Computed values

crystal	case	method	remark	surface-modification-induced change in vacuum level relative to the electrostatic potential at the slab center [eV]
initially bare amorphous Al2O3, after replacing 7.2 O per nm² by 2 Cl each	1.11 nm² cell	RPBE//r²SCAN+rVV10	a rebuilt layer, which a real surface needn't reach; one patch of a glass that a learned potential made	1.83